First-principles data

- Zr6CuAl (space group I4/mmm): r2SCAN ε_1 at 633 nm -6.3, imaginary dielectric function ε_2(633 nm) 20
- Al5Se8 (space group F-43m): r2SCAN ε_1 at 633 nm 4.9, imaginary dielectric function ε_2(633 nm) 0.15
- CaRuPd₂Ga₄ (space group #166): r2SCAN ε_1 at 633 nm 0.58, imaginary dielectric function ε_2(633 nm) 18
- Sc₂AlGe₂ (space group #12): r2SCAN ε_1 at 633 nm 2.6, imaginary dielectric function ε_2(633 nm) 21
- Ba₂AlNpS₆ (space group #225): r2SCAN ε_1 at 633 nm 5.9, imaginary dielectric function ε_2(633 nm) 3.2
- Ti₄C₂ON (space group #166): r2SCAN ε_1 at 633 nm -1.6, imaginary dielectric function ε_2(633 nm) 4.8
- Ni₆ZnGa₅ (space group #65): r2SCAN ε_1 at 633 nm -1.3, imaginary dielectric function ε_2(633 nm) 9.0
- Mg₅Ag₄In (space group #123): r2SCAN ε_1 at 633 nm -25, imaginary dielectric function ε_2(633 nm) 16